First-principles data

When a surface Al atom (bonded to 4 O, and to N of the adsorbate; 1.0 Å below the adsorbate-free surface's top heavy atom) beside intact adsorbed Ta(NMe2)5 on amorphous Al2O3 with 7.2 OH per nm² (coverage 0.45 per nm²) is calculated with r2SCAN+rVV10 (remark: one small patch, and a learned potential made the glass; the surface is metastable, as it has a lower form; partly dissociated, with a bond stretched by over 18%; at best metastable, as a reacted form is lower; a bond of the surface opens), the length of the shortest aluminum–oxygen bond is 1.79 Å, the longest Al-O bond distance is 1.94 Å and the interatomic distance of the Al-N bond (substrate to adsorbate) is 1.99 Å.